Simulation summary

r²SCAN+U predicts that monoclinic Cr₃O₁₆Sb₅ (No. 15) has a magnetic moment of 0.00 μB per atom.
DFT-r2SCAN predicts that rhombohedral AlPt₅Si₇Zn₂ (No. 160) has a magnetic moment of 0.00 μB per atom.
DFT-r2SCAN gives monoclinic Al₄Ba₆IrO₁₅Sc (No. 7) a magnetic moment of 0.00 μB per atom.
r²SCAN+rVV10 predicts that trigonal CaK₂Mg₅O₃₀Sb₆Sn₄ (No. 143) has a magnetic moment of 0.00 μB per atom.
r²SCAN+rVV10 gives Cs5BiHfO3 (P21/m) a magnetic moment of 0.00 μB per atom.
DFT-r2SCAN predicts that triclinic N₈Si₃SnSr₄ (No. 1) has a magnetic moment of 0.00 μB per atom.
r²SCAN+rVV10 predicts that cubic MgNY₃ (No. 221) has a magnetic moment of 0.00 μB per atom.
DFT-r2SCAN gives rhombohedral AgF₃Hg (No. 161) a magnetic moment of 0.00 μB per atom.